| Crystal | Symmetry | System | Method | Remark | Result |
|---|---|---|---|---|---|
| Mo(110)-(2×1)-O with O in threefold hollows at half-monolayer coverage | - | band of the in-plane vibration of H bonded to three Mo (the lower in wavenumber of 2 such; one mode per cell) at the reacting site after the step NH3 → NH2* + H* (NH3 dissociates at a bond to H), 1.1 nm² cell | rev-vdW-DF2 | such values missed their lab check in r2SCAN+rVV10; the product may have lower forms | harmonic wavenumber 701 cm-1 |
| (0001) face of beta-Si3N4 carrying 6.0 NH2 sites and 6.0 NH sites per nm² | - | band of the symmetric N-H stretch of NH2 bonded to Si (one mode per cell) at the reacting site before the step N-H* + N-Hf(NH2)3* → (N)2Hf(NH2)2* + NH3 (earlier: HfCl4 binds at N-H and loses Cl as HCl, then NH3 replaces the grafted group's Cl with NH2, releasing HCl (three times)), 1.5 nm² cell | r2SCAN+rVV10 | such values missed their lab check in r2SCAN+rVV10 | harmonic wavenumber 3471 cm-1; anharmonic wavenumber (Morse estimate) 3311 cm-1; harmonic wavenumber with D in place of H 2511 cm-1 |
| α-cristobalite SiO2(101) with 4.9 single silanols per nm² | - | band of the Si-O stretch of OH bonded to Si (mixed with the motion of the slab's own bonds; one mode per cell) at the reacting site before the step La-O-H* + Hf(NMe2)4 → La-O-Hf(NMe2)3* + HNMe2 (earlier: LaCp3 binds at O-H and loses Cp as CpH, then H2O replaces the grafted group's Cp with OH, releasing CpH (twice)), 1.6 nm² cell | r2SCAN+rVV10 | such values missed their lab check in r2SCAN+rVV10; other bonds also changed, which the equation doesn't show | harmonic wavenumber 975 cm-1; harmonic wavenumber with D in place of H 955 cm-1 |
| zirconium(IV) silicate | No. 141 | defect pair of a H interstitial and a Si vacancy defect, charge -3, C1 but nearly Cs symmetry, local vibrational mode: the only one, mainly a stretch of O-H | PBEsol at r2SCAN's lattice | - | harmonic wavenumber 3124 cm-1 |
| 4H-SiC(0001):H (1 H per top Si) | - | band of the symmetric C-H stretch of CH3 bonded to N (6 modes per cell) at the reacting site after the step Si-H* + Hf(NMe2)4 → Si-Hf(NMe2)3* + HNMe2, 1.0 nm² cell | rev-vdW-DF2 | the product may have lower forms | harmonic wavenumber (intensity-weighted mean) 2863 cm-1 |
| tetragonal strontium titanium trioxide | No. 140 | defect pair of a H interstitial and a substitutional Na impurity at the Sr site, charge 0, C1 but nearly Cs symmetry, local vibrational mode: the only one, mainly a stretch of O-H | HSE06 at r2SCAN's lattice | the perfect host has unstable modes in r2SCAN | harmonic wavenumber 3820 cm-1 |
| H-terminated Si(100)-(2×1) (one H per dimer atom) | - | band of the symmetric C-H stretch of CH3 bonded to O (one mode per cell) at the reacting site after the step Si-H* + Hf(MeCp)2Me(OMe) → Si-Hf(MeCp)2(OMe)* + CH4, 1.2 nm² cell | r2SCAN+rVV10 | the product may have lower forms | harmonic wavenumber 2951 cm-1; anharmonic wavenumber (Morse estimate) 2814 cm-1; harmonic wavenumber with D in place of H 2113 cm-1 |
| a-InGaZnO4 surface at a coverage of 6.9 OH/nm² | - | band of the Ga-O stretch of OH bonded to Ga (the higher in wavenumber of 2 such; one mode per cell) at the reacting site before the step O-H* + WF6 → O-WF5* + HF, 1.2 nm² cell | r2SCAN+rVV10 | such values missed their lab check in r2SCAN+rVV10; one small patch, and a learned potential made the glass | harmonic wavenumber 683 cm-1; harmonic wavenumber with D in place of H 668 cm-1 |
| clean GaN(10-10) slab | - | band of the rock of CH3 bonded to Si (mixed with the antisymmetric Si-C stretch of CH3 bonded to Si; the 2nd highest in wavenumber of 3 such; one mode per cell) at the reacting site after the step SiMe3(NMe2) → SiMe3* + NMe2*, 1.0 nm² cell | r2SCAN+rVV10 | the product may have lower forms | harmonic wavenumber 779 cm-1; harmonic wavenumber with D in place of H 633 cm-1 |
| hydroxylated α-Al2O3(1-102) (4.1 terminal OH/nm², 4.1 bridging OH/nm²) | - | band of the rock of CH3 bonded to Si (mixed with the antisymmetric Si-C stretch of CH3 bonded to Si; the 3rd highest in wavenumber of 3 such; 2 modes per cell) at the reacting site after the step O-H* + SiMe3(NMe2) → O-SiMe3* + HNMe2, 1.2 nm² cell | DFT (PBEsol) | such values missed their lab check in r2SCAN+rVV10; the product may have lower forms | harmonic wavenumber (intensity-weighted mean) 649 cm-1 |
| rhombohedral LaAlO3 | R-3c | N on O's site next to Si on Al's site, charge +4, C1 symmetry, local vibrational mode: the 3rd highest of 5 found about its light atoms, shared by the defect's N and Si | RPBE at r2SCAN's lattice | its lab check passed, but had no case like this | harmonic wavenumber 982 cm-1 |
| cubic indium monophosphide | No. 216 | defect pair of a substitutional C impurity at the P site and a substitutional C impurity at the P site, charge +2, Cs symmetry, local vibrational mode: the highest of 5, mainly a stretch of C-C | PBEsol at r2SCAN's lattice | - | harmonic wavenumber (64-site cell, one k-point) 1824 cm-1 |
| HfO2(-111) (monoclinic, hydroxylated, terminal OH 2.3/nm², bridging OH 2.3/nm²) | - | band of the bend of OH bonded to Hf and Mo (the higher in wavenumber of 2 such; one mode per cell) at the reacting site after the step O-MoF5* + H2O → O-MoF4(OH)* + HF (earlier: MoF6 binds at O-H and loses F as HF), 1.3 nm² cell | rev-vdW-DF2 | such values missed their lab check in r2SCAN+rVV10; other bonds also changed, which the equation doesn't show; the product may have lower forms | harmonic wavenumber 930 cm-1 |
| pristine Ir(111) | - | band of the Ir-Si stretch of Si bonded to three C and Ir (mixed with the skeletal bend at Si bonded to three C and Ir; one mode per cell) at the reacting site before the step Cl* + SiMe3* → SiMe3Cl (earlier: SiMe3Cl dissociates at its bond to Cl), 1.0 nm² cell | r2SCAN+rVV10 | such values missed their lab check in r2SCAN+rVV10 | harmonic wavenumber 314 cm-1; harmonic wavenumber with D in place of H 288 cm-1 |
| otherwise clean Si0.25Ge0.75(001)-2×1 | - | band of the Si-H stretch of SiH bonded to two Ge and Si (one mode per cell) at the reacting site before the step Cl* + H* → HCl(g) (at neighbouring atoms of two dimers in one row (Si-Cl and Si-H)), 2.5 nm² cell | r2SCAN+rVV10 | - | harmonic wavenumber 2171 cm-1; anharmonic wavenumber (Morse estimate) 2091 cm-1; harmonic wavenumber with D in place of H 1562 cm-1 |
| Ru(0001) with 0.25 ML of O in hcp hollows, (2×2) | - | band of the antisymmetric N-C stretch of CH3 bonded to N (mixed with the rock of CH3 bonded to N; the lower in wavenumber of 2 such; 2 modes per cell) at the reacting site after the step Ti(NMe2)4 → Ti(NMe2)3* + NMe2*, 1.0 nm² cell | rev-vdW-DF2 | such values missed their lab check in r2SCAN+rVV10; the product may have lower forms | harmonic wavenumber (intensity-weighted mean) 1009 cm-1 |